Q: What does r²SCAN+rVV10 give for K2TlGaCl4 (P2/m)?
A: The electron effective mass m* is 0.55 m_0.